| Crystal | Space group | System | Functional | Remark | Maximum atomic displacement in the host lattice [Å] |
|---|---|---|---|---|---|
| Pb3SnS4 | R-3m | neutral Sn interstitial, 32-atom cell | r²SCAN | - | 1.367 |
| ordered Sn₀.₃₇₅Ge₀.₄₃₇₅Si₀.₁₈₇₅ | #6 | neutral native silicon interstitial (Siᵢ), 32 atoms/cell | r²SCAN | - | 2.421 |
| Hg₂Zn₄SeTe₅ | #156 | neutral oxygen interstitial defect (Oᵢ), 36 atoms/cell | r²SCAN | - | 0.500 |
| Cs₂Mn₃Se₄ | #72 | neutral native manganese interstitial (Mnᵢ), 36 atoms/cell | r²SCAN | not the ground state | 0.179 |
| Pt₃S₂Se₂Te₂ | #8 | neutral native sulfur interstitial (Sᵢ), 36 atoms/cell | r2SCAN+D3(BJ) | - | 1.220 |
| Ti₂CrCN₂ | #107 | neutral native nitrogen interstitial (Nᵢ), 30 atoms/cell | r²SCAN | not the ground state | 0.640 |
| Sr6N2BiSb | Fm-3m | neutral Kr interstitial, 30-atom cell | r²SCAN | - | 0.613 |
| AuCuSn₂ | #1 | neutral native tin interstitial (Snᵢ), 24 atoms/cell | r²SCAN | - | 2.596 |
| BaIrP | P213 | neutral Xe interstitial, 48-atom cell | r²SCAN | - | 1.586 |
| MnVP₂O₈F₂ | #2 | neutral native oxygen interstitial (Oᵢ), 28 atoms/cell | HSE | - | 0.501 |
| Ti₃Zn₂N | #213 | neutral titanium vacancy (VTi), 24 atoms/cell | r²SCAN | - | 0.177 |
| Y₃GaN | #63 | neutral yttrium vacancy (VY) (14-fold site), 30 atoms/cell | r²SCAN | - | 0.191 |